DFT results

1. an O vacancy with added 2 H near the interface of amorphous HfO2 on amorphous SiO2, 0.8 Å into the amorphous SiO2 from interface 1: r²SCAN (remark: one site in one model; this method missed its lab check) O-H bond length (charge state +2) 0.986 Å, harmonic O-H stretch wavenumber (charge state +2) 3341 cm-1, anharmonic O-H stretch wavenumber (charge state +2) 3050 cm-1, harmonic O-D stretch wavenumber (charge state +2) 2432 cm-1, anharmonic O-D stretch wavenumber (charge state +2) 2280 cm-1
2. V_In with added H near the a-HfO₂/a-In₂O₃ interface, at a depth of 0.8 Å in amorphous In₂O₃ from interface 1: r²SCAN (remark: one site in one model; this method missed its lab check) O-H bond length (charge state +2) 0.972 Å, harmonic O-H stretch wavenumber (charge state +2) 3653 cm-1, anharmonic O-H stretch wavenumber (charge state +2) 3465 cm-1, harmonic O-D stretch wavenumber (charge state +2) 2659 cm-1, anharmonic O-D stretch wavenumber (charge state +2) 2559 cm-1
3. W_Ga with added H near the a-Al₂O₃/a-InGaZnO₄ interface, at a depth of 2.6 Å in amorphous InGaZnO₄ from interface 2: r²SCAN (remark: one site in one model; its depth differs with its charge; this method missed its lab check) O-H bond length (charge state +4) 0.983 Å, harmonic O-H stretch wavenumber (charge state +4) 3294 cm-1, anharmonic O-H stretch wavenumber (charge state +4) 2988 cm-1, harmonic O-D stretch wavenumber (charge state +4) 2398 cm-1, anharmonic O-D stretch wavenumber (charge state +4) 2237 cm-1
4. an O vacancy with added 2 H near the interface of amorphous SiO2 on amorphous InGaZnO4, 3.1 Å into the amorphous InGaZnO4 from interface 2: r²SCAN (remark: one site in one model; the passivant doesn't stay bonded at the defect; this method missed its lab check) O-H bond length (charge state +4) 0.986 Å, harmonic O-H stretch wavenumber (charge state +4) 3353 cm-1, anharmonic O-H stretch wavenumber (charge state +4) 3076 cm-1, harmonic O-D stretch wavenumber (charge state +4) 2441 cm-1, anharmonic O-D stretch wavenumber (charge state +4) 2296 cm-1